DFT results

an independent-particle absorption spectrum (r²SCAN, shifted to HSE06's gap) run on BaSbS2I (Cmcm, orthorhombic) finished: photon energy at which the absorption coefficient reaches 1 μm⁻¹ = 2.36 eV, high-frequency dielectric constant ε_∞ in the independent-particle approximation = 5.75, polarization-dependent absorption edge shift = 0.30 eV, theoretical absorption onset relative to the band gap = 0.42 eV
r²SCAN+rVV10 run on SrS4O13 (C2/c) finished: mass density = 2.56 g/cc, energy relative to the most stable decomposition products = 30 meV/atom, cohesive energy per atom = 4.47 eV/atom
r²SCAN run on Ca4NiBN4 (P4/mmm) finished: mass density = 3.25 g/cc, cohesive energy per atom = 4.92 eV/atom, total density of states (TDOS) at E_F = 0.211 per eV per atom
r²SCAN run on Li2Sr3SnSb4 (I-42d, tetragonal) finished: mass density = 5.05 g/cc, energy relative to the most stable decomposition products = 152 meV/atom, cohesive energy per atom = 2.98 eV/atom, total density of states (TDOS) at E_F = 0.08 per eV per atom
r²SCAN run on LuBr3 (R-3, rhombohedral) finished: smallest principal value of the conduction-band effective mass tensor = 1.05 mₑ, electron effective mass in the heaviest direction = 27.8 mₑ, conduction-band density of states effective mass = 6.73 mₑ, vertical energy gap from the conduction band edge to the next band up = 0.40 eV, minimum CB to CB+1 separation ΔE_min around the CBM = 0.05 eV, lowest hole effective mass in any crystal direction = 0.64 mₑ
r²SCAN+rVV10 run on ZnBeBr7Cl (C2/c, monoclinic) finished: mass density = 3.64 g/cc, energy relative to the most stable decomposition products = 30 meV/atom, cohesive energy per atom = 2.41 eV/atom
HSE06, of the electrons alone, at long wavelengths run on LiSCN (R3m, rhombohedral) finished: birefringence = 0.455, real part of the refractive index = 1.731
r²SCAN+rVV10 run on PbNbSe2 (P-6m2, hexagonal) finished: V/N = 23 Å^3/atom